Computed values

formula	space group	case	method	remark	result
β-silicon nitride	P6₃/m, No. 176	point defect Cᵢ, N↑ − N↓ equivalent to 2 μB at q = 0 and 1 μB at q = -1	DFT (r2SCAN)	such values missed their lab check	Franck–Condon energy EFC in final charge state 0, from the ground-state geometry of initial charge state -1 1.39 eV; HR factor, q = 0, starting at the q = -1 geometry 30; effective vibrational quantum ħΩ at charge 0 along the generalized coordinate Q between charge states 0 and -1 42 meV; Franck–Condon energy EFC in final charge state -1, from the ground-state geometry of initial charge state 0 1.31 eV; HR factor, q = -1, starting at the q = 0 geometry 21; effective vibrational quantum ħΩ at charge -1 along the generalized coordinate Q between charge states 0 and -1 57 meV
diamond cubic silicon	Fd3̄m, No. 227	point defect Crᵢ, N↑ − N↓ equivalent to 5 μB at q = +1 and 4 μB at q = 0	DFT (r2SCAN)	such values missed their lab check	Franck–Condon energy EFC in final charge state +1, from the ground-state geometry of initial charge state 0 0.03 eV; HR factor, q = +1, starting at the q = 0 geometry 1.2; effective vibrational quantum ħΩ at charge +1 along the generalized coordinate Q between charge states +1 and 0 28 meV; Franck–Condon energy EFC in final charge state 0, from the ground-state geometry of initial charge state +1 0.03 eV; HR factor, q = 0, starting at the q = +1 geometry 1.0; effective vibrational quantum ħΩ at charge 0 along the generalized coordinate Q between charge states +1 and 0 25 meV